According to r2SCAN, Ti2HgIBr3 (space group Cm) has an avg. distance from Br to its 3 NNs of 2.685 angstrom and an avg. distance from I to its 3 NNs of 2.772 angstrom.